Simulation summary

- NiAl3 (Cmmm), Ge substituting for Al (next to 10 Al and 2 Ni), 1 in 24: GGA-PBEsol cell length a 5.209 Å, b lattice parameter 7.519 Å, unit-cell parameter c 2.842 Å, avg. dopant–NN distance (12 neighbors) 2.721 Å, ΔV_atom/V_atom 0.181 %
- rhombohedral In2 P1 Sb1 (R-3m), Sn_Sb, doped with 14.3% tin: GGA-PBEsol cell length a 3.928 Å, unit-cell parameter c 21.41 Å, avg. dopant–NN distance (6 neighbors) 3.077 Å, ΔV_atom/V_atom 0.073 %
- WMo (Pmmm), Zr substituting for W (next to 4 Mo and 4 W), 12.5% Zr: GGA-PBEsol cell length a 3.159 Å, b lattice parameter 4.463 Å, unit-cell parameter c 8.948 Å, avg. dopant–NN distance (8 neighbors) 2.761 Å, ΔV_atom/V_atom 1.512 %
- trigonal Fe1 S2 Ti1 (P-3m1): GGA-PBE cell length a 3.352 Å, unit-cell parameter c 5.971 Å, mass density 4.796 g/cc, average nearest-neighbor distance 2.433 Å, shortest interatomic distance d_min 2.422 Å